compound & system & method & remark & log10 of net reaction events per site per second at 150 °C, disregarding competing reactions & log10 of net reaction events per site per second at 250 °C, disregarding competing reactions & log10 of net reaction events per site per second at 350 °C, disregarding competing reactions \\
\hline
amorphous SiO2 with 4.1 OH per nm² & reaction O-H* + HfCp(NMe2)3 → O-Hf(C5H5)(NMe2)2* + HNMe2 (HfCp(NMe2)3 = (cyclopentadienyl)tris(dimethylamido)hafnium) at a full inhibitor layer of methanesulfonic acid (bound by MeSO3H + OH* → CH3SO3* + H2O; 3.4 per nm²), 1.45 nm² cell, gas at 10 Pa & transition-state theory on r²SCAN+rVV10 & not checked against measurements; a spectator ligand has slipped on or left its metal; from a constrained structure, not a true saddle; one patch of a glass that a learned potential made; the slab has a lower form; with estimated vibrations & -23.7 & -20.1 & -17.7 \\
amorphous Si3N4 with 4.3 NH2 and 4.3 NH per nm² & reaction [C5H7O2]* + RuO4 → [C5H7O2]O2RuO2* at a full inhibitor layer of acetylacetone (enol) (bound by Hacac + NH2* → C5H7O2* + NH3; 3.4 per nm²), less one molecule per cell,, 1.16 nm² cell, gas at 10 Pa & transition-state theory on rev-vdW-DF2//r²SCAN+rVV10 & not checked against measurements; an unconfirmed saddle; its edge-sharing tetrahedra may be unusually reactive; one patch of a glass that a learned potential made; the product can fall back, so it assumes a further step that takes 1 s; the slab has a lower form; with estimated vibrations & 1.7 & 0.6 & -1.5 \\